Calculated properties

r2SCAN and r2SCAN+rVV10 predicts that trigonal Mg5Te4Se [P3m1] has an ε∞ of 4.86, a lattice contribution to the static dielectric constant of 2.41, a n of 2.20, a double refraction of 0.022, a normal-incidence reflectance below the band gap of 0.141 and an electronic polarizability αe of 42.8 Å³ per formula unit.

DFT-r2SCAN predicts that LiYSiO4 [P21/c] has an ε∞ of 2.99, a lattice contribution to the static dielectric constant of 5.54, a n of 1.73, a double refraction of 0.060, a normal-incidence reflectance below the band gap of 0.072 and an electronic polarizability αe of 7.90 Å³ per formula unit.

DFT-HSE06 predicts that monoclinic SnW(PO4)2 [C2/m] has an ε∞ of 3.59, a n of 1.89, a double refraction of 0.086, a normal-incidence reflectance below the band gap of 0.095 and an electronic polarizability αe of 17.7 Å³ per formula unit.

DFT-HSE06 gives monoclinic CaCuScSe3 [P21/m] an ε∞ of 7.02, a n of 2.65, a double refraction of 0.249, a normal-incidence reflectance below the band gap of 0.204 and an electronic polarizability αe of 21.1 Å³ per formula unit.

As measured, In2S3 (I41/amd) has an electronic permittivity of 6.5. As measured, In2S3 (γ, P-3m1) has a refractive index of 2.84 (300 K, Sb-doped). DFT-r2SCAN gives ε-indium sulfide an ε∞ of 7.90, a lattice contribution to the static dielectric constant of 10.9, a n of 2.81, a double refraction of 0.020, a normal-incidence reflectance below the band gap of 0.226 and an electronic polarizability αe of 18.6 Å³ per formula unit.

DFT-r2SCAN gives tetragonal Y4Si2O7S3 [I41/amd] (remark: has imaginary modes) an ε∞ of 4.74, a n of 2.18, a double refraction of 0.003, a normal-incidence reflectance below the band gap of 0.137, an electronic polarizability αe of 30.8 Å³ per formula unit and a maximum polar-mode LO frequency ωLO of 1061 cm-1.

DFT-HSE06 gives β-cobalt tetraborate an ε∞ of 3.17, a n of 1.78, a double refraction of 0.044, a normal-incidence reflectance below the band gap of 0.079 and an electronic polarizability αe of 9.10 Å³ per formula unit.

DFT-HSE06 gives orthorhombic Y3InO6 [Cmc21] an ε∞ of 3.89, a n of 1.97, a double refraction of 0.081, a normal-incidence reflectance below the band gap of 0.107 and an electronic polarizability αe of 16.1 Å³ per formula unit.

DFT-HSE06 predicts that tetragonal Sr2ZnMoO6 has an ε∞ of 4.47, a n of 2.12, a double refraction of 0.004, a normal-incidence reflectance below the band gap of 0.128 and an electronic polarizability αe of 15.9 Å³ per formula unit.

DFT-HSE06 gives hexagonal strontium metaantimonate (SrSb2O6) [P63/mcm] an ε∞ of 3.12, a n of 1.77, a double refraction of 0.159, a normal-incidence reflectance below the band gap of 0.077 and an electronic polarizability αe of 13.0 Å³ per formula unit.

DFT-HSE06 predicts that monoclinic AgSc(SO4)2 [C2/m] has an ε∞ of 2.71, a n of 1.65, a double refraction of 0.031, a normal-incidence reflectance below the band gap of 0.060 and an electronic polarizability αe of 14.3 Å³ per formula unit.

DFT-HSE06 predicts that monoclinic Na4MgSi2Se6 [C2] has an ε∞ of 4.68, a n of 2.16, a double refraction of 0.123, a normal-incidence reflectance below the band gap of 0.135 and an electronic polarizability αe of 40.3 Å³ per formula unit.